With DFT-HSE06, we obtain for N on C's site with added H near the interface of nitrided SiO2 on the polar faces of 4H-SiC (3.8 Å inside 4H-SiC at interface 1 with nitrided SiO2 (Si face, (0001))) (remark: one site in one model) a net spin moment (charge state 0) of 0.00 μB.
With DFT-HSE06, we obtain for a P vacancy near the interface of Al2O3 on In-terminated InP(001) (1.9 Å into the InP from interface 2, the lower cation-terminated (001) face of InP against Al2O3, at a site bonded to 4 In) (remark: one site in one model) a net spin moment (charge state -1) of 0.00 μB and a shortest distance across the vacancy, In-In (charge state -1) of 3.01 Å.
With DFT-HSE06, we obtain for interstitial-type O defect near the boundary of a SiO2 layer on Si3N4 (depth of 3.0 Å in amorphous SiO2 from interface 1, 2 Si neighbor(s) in charge state 0, 2 Si neighbor(s) in charge state -2) (remark: one site in one model; its depth differs with its charge) a net spin moment (charge state -1) of 1 μB, a length of the O atom's shortest bond, to Si (charge state -1) of 1.661 Å, an intrinsic atomic orbital (IAO) charge of the O atom (charge state -1) of -0.55 e and a largest Hirshfeld spin of one atom, on O (charge state -1) of 0.82 μB.
With DFT-HSE06, we obtain for a V_Ge center in the near-interface region of SiO2-on-Si0.75Ge0.25(001) with Si0.75Ge0.25 strained in plane to Si (z = 6.1 Å into Si0.75Ge0.25, with z = 0 at interface 2, site surrounded by 1 Ge and 3 Si nearest neighbours) (remark: one site in one model) a net spin moment (charge state 0) of 0.00 μB and a shortest distance across the vacancy, Si-Ge (charge state 0) of 2.84 Å.